DFT results

According to r2SCAN+rVV10, Nd₃Au₃Bi₄ (I4̄3d) has a per-atom electron population of the occupied Nd(5d) states of 2.2, an occupied Nd 5d band center relative to the valence band maximum of -2.31 eV, a per-atom electron population of the occupied Au(5d) states of 9.6, an occupied Au 5d band center relative to the valence band maximum of -4.92 eV, a per-atom electron population of the occupied Bi(6s) states of 1.7 and an occupied Bi 6s band center relative to the valence band maximum of -10.85 eV. At the r2SCAN+rVV10 level, Na₂CaUSe₄ (P2/m) shows a per-atom electron population of the occupied U(6d) states of 2.4, a per-atom electron population of the occupied U(5f) states of 2.9, an occupied U 5f band center relative to the valence band maximum of -0.90 eV, a per-atom electron population of the occupied Se(4p) states of 4.9 and an occupied Se 4p band center relative to the valence band maximum of -2.48 eV. At the r²SCAN level, Y₁₁In₉Ga₄ (Cmmm) shows a per-atom electron population of the occupied Y(4d) states of 2.1, an occupied Y 4d band center relative to the Fermi level of -1.83 eV, a per-atom electron population of the occupied In(5s) states of 1.1, an occupied In 5s band center relative to the Fermi level of -5.76 eV, a per-atom electron population of the occupied In(5p) states of 2.2 and an occupied In 5p band center relative to the Fermi level of -2.23 eV. At the r²SCAN level, La2Ni3AlGe4 (P-4m2) shows a per-atom electron population of the occupied La(5d) states of 2.3, an occupied La 5d band center relative to the Fermi level of -2.87 eV, a per-atom electron population of the occupied La(4f) states of 0.2, an occupied La 4f band center relative to the Fermi level of -1.84 eV, a per-atom electron population of the occupied Ni(3d) states of 8.9 and an occupied Ni 3d band center relative to the Fermi level of -1.98 eV. According to r2SCAN+rVV10, C₄H₁₈Cl₂CuN₁₀O₂ (P1̄) has a per-atom electron population of the occupied N(2p) states of 3.9, an occupied N 2p band center relative to the valence band maximum of -5.63 eV, a per-atom electron population of the occupied H(1s) states of 0.4, an occupied H 1s band center relative to the valence band maximum of -8.29 eV, a per-atom electron population of the occupied Cl(3p) states of 5.7 and an occupied Cl 3p band center relative to the valence band maximum of -2.10 eV. According to r²SCAN, RuSbS (P2₁/c) has a per-atom electron population of the occupied S(3p) states of 4.3 and an occupied S 3p band center relative to the valence band maximum of -4.55 eV. According to r2SCAN+rVV10, C₁₄H₁₄N₂Na₂O₅ (Pc) has a per-atom electron population of the occupied C(2p) states of 2.7, an occupied C 2p band center relative to the valence band maximum of -5.20 eV, a per-atom electron population of the occupied O(2p) states of 4.8, an occupied O 2p band center relative to the valence band maximum of -3.83 eV, a per-atom electron population of the occupied N(2p) states of 4.1 and an occupied N 2p band center relative to the valence band maximum of -5.55 eV. According to r2SCAN+U, LiVP2O7 (P21) has a per-atom electron population of the occupied V(3d) states of 3.0, an occupied V 3d band center relative to the valence band maximum of -2.19 eV, a per-atom electron population of the occupied P(3p) states of 1.1, an occupied P 3p band center relative to the valence band maximum of -6.91 eV, a per-atom electron population of the occupied O(2p) states of 5.0 and an occupied O 2p band center relative to the valence band maximum of -4.55 eV. According to r²SCAN, CuScSnSeS2 (Cmcm) has a per-atom electron population of the occupied Se(4p) states of 4.8, an occupied Se 4p band center relative to the valence band maximum of -3.25 eV, a per-atom electron population of the occupied S(3p) states of 4.8 and an occupied S 3p band center relative to the valence band maximum of -3.30 eV. At the r²SCAN level, La4MnGa12 (Im-3m) shows a per-atom electron population of the occupied La(5d) states of 2.4, an occupied La 5d band center relative to the Fermi level of -2.41 eV, a per-atom electron population of the occupied La(4f) states of 0.2, an occupied La 4f band center relative to the Fermi level of -1.44 eV, a per-atom electron population of the occupied Mn(3d) states of 5.5 and an occupied Mn 3d band center relative to the Fermi level of -3.02 eV. According to r²SCAN, YAuIn5 (P4/mmm) has a per-atom electron population of the occupied In(5p) states of 2.0 and an occupied In 5p band center relative to the Fermi level of -3.57 eV. At the r²SCAN level, Sr₂AmNbO₆ (P2₁/c) shows a per-atom electron population of the occupied Am(6d) states of 1.3, an occupied Am 6d band center relative to the valence band maximum of -4.66 eV, a per-atom electron population of the occupied Am(5f) states of 6.2, an occupied Am 5f band center relative to the valence band maximum of -0.86 eV, a per-atom electron population of the occupied Nb(4d) states of 2.5 and an occupied Nb 4d band center relative to the valence band maximum of -5.58 eV. At the r²SCAN level, UMnGa₅ (P4/mmm) shows a per-atom electron population of the occupied U(6d) states of 3.2, an occupied U 6d band center relative to the Fermi level of -3.17 eV, a per-atom electron population of the occupied U(5f) states of 2.9, an occupied U 5f band center relative to the Fermi level of -0.76 eV, a per-atom electron population of the occupied Mn(3d) states of 5.7 and an occupied Mn 3d band center relative to the Fermi level of -2.37 eV. According to r2SCAN+rVV10, C9H9ClO3 (P21) has a per-atom electron population of the occupied C(2p) states of 2.6, an occupied C 2p band center relative to the valence band maximum of -5.42 eV, a per-atom electron population of the occupied H(1s) states of 0.6, an occupied H 1s band center relative to the valence band maximum of -6.01 eV, a per-atom electron population of the occupied O(2p) states of 4.4 and an occupied O 2p band center relative to the valence band maximum of -5.14 eV. According to r²SCAN, Ag2Ga2Al3 (P-1) has a per-atom electron population of the occupied Ag(4d) states of 9.7, an occupied Ag 4d band center relative to the Fermi level of -5.80 eV, a per-atom electron population of the occupied Ga(4s) states of 1.2, an occupied Ga 4s band center relative to the Fermi level of -5.90 eV, a per-atom electron population of the occupied Ga(4p) states of 2.2 and an occupied Ga 4p band center relative to the Fermi level of -4.22 eV. At the r²SCAN level, EuCl₂F (C2/c) shows a per-atom electron population of the occupied F(2p) states of 5.5 and an occupied F 2p band center relative to the valence band maximum of -3.31 eV. At the r²SCAN level, ZrTaCo (Fddd) shows a per-atom electron population of the occupied Zr(4d) states of 3.2, an occupied Zr 4d band center relative to the Fermi level of -2.03 eV, a per-atom electron population of the occupied Ta(5d) states of 4.0, an occupied Ta 5d band center relative to the Fermi level of -1.96 eV, a per-atom electron population of the occupied Co(3d) states of 7.9 and an occupied Co 3d band center relative to the Fermi level of -2.03 eV. According to r²SCAN, RaBiAtO₆ (P312) has a per-atom electron population of the occupied Bi(6s) states of 1.0, an occupied Bi 6s band center relative to the valence band maximum of -8.99 eV, a per-atom electron population of the occupied Bi(6p) states of 1.1, an occupied Bi 6p band center relative to the valence band maximum of -4.29 eV, a per-atom electron population of the occupied At(6p) states of 2.0 and an occupied At 6p band center relative to the valence band maximum of -5.44 eV. At the r²SCAN level, CoNi₂InB (P4/mmm) shows a per-atom electron population of the occupied In(5p) states of 2.3, an occupied In 5p band center relative to the Fermi level of -3.84 eV, a per-atom electron population of the occupied B(2p) states of 2.8 and an occupied B 2p band center relative to the Fermi level of -4.70 eV. At the r2SCAN+rVV10 level, TlGdS2 (R-3m) shows a per-atom electron population of the occupied S(3p) states of 4.7 and an occupied S 3p band center relative to the valence band maximum of -2.47 eV. According to r²SCAN, FeRu₃ (Pmm2) has a per-atom electron population of the occupied Fe(3d) states of 6.6, an occupied Fe 3d band center relative to the Fermi level of -3.14 eV, a per-atom electron population of the occupied Ru(4d) states of 7.2 and an occupied Ru 4d band center relative to the Fermi level of -3.22 eV. At the r²SCAN level, Mg₂Au₂Sb (P4/mbm) shows a per-atom electron population of the occupied Au(5d) states of 9.8, an occupied Au 5d band center relative to the Fermi level of -5.21 eV, a per-atom electron population of the occupied Sb(5s) states of 1.9, an occupied Sb 5s band center relative to the Fermi level of -9.50 eV, a per-atom electron population of the occupied Sb(5p) states of 3.9 and an occupied Sb 5p band center relative to the Fermi level of -3.53 eV. According to r²SCAN, Y₃RuZn₈ (R3m) has a per-atom electron population of the occupied Y(4d) states of 2.7, an occupied Y 4d band center relative to the Fermi level of -1.99 eV, a per-atom electron population of the occupied Ru(4d) states of 7.7, an occupied Ru 4d band center relative to the Fermi level of -1.48 eV, a per-atom electron population of the occupied Zn(3d) states of 9.9 and an occupied Zn 3d band center relative to the Fermi level of -7.44 eV. According to r²SCAN, Zr₆Os₇Ga₁₆ (Fm3̄m) has a per-atom electron population of the occupied Zr(4d) states of 3.1, an occupied Zr 4d band center relative to the Fermi level of -2.49 eV, a per-atom electron population of the occupied Os(5d) states of 7.2, an occupied Os 5d band center relative to the Fermi level of -2.61 eV, a per-atom electron population of the occupied Ga(4s) states of 1.0 and an occupied Ga 4s band center relative to the Fermi level of -7.42 eV.